## trigonal ordered Hg0.25Cd0.75S0.5Se0.5 in P3m1, +3% biaxial strain in the (0001) plane, other dimensions held
GGA-PBE results
calculated lowest direct bandgap: 0.146 eV

## orthorhombic Nb2TaN3 in Amm2, +1.5% uniaxial strain along [100]
GGA-PBEsol results
near-Fermi-level density of states (DOS, window half-width ≈ 0.2 eV): 0.075 states/eV per atom
total energy per atom referenced to zero strain: 5.454 meV atom⁻¹
uniaxial stress (tension positive): 11.19 GPa

## tetragonal YAgCs2Cl6 in P4/mmm
GGA-PBE results
harmonic mean of the directional hole effective masses: 0.601 m_e

## Hf2SSe3 in P-3m1, P-3m1 order with 12% unlike pairs
PBE+D3(BJ) results
ΔH_f: -1.43 eV per atom